crystal	symmetry	theory	calculated E_g^dir [eV]	ρ [g/cm3]	energy relative to the most stable decomposition products [meV/atom]
HgHfF6	P-31c	HSE	5.89	5.60	8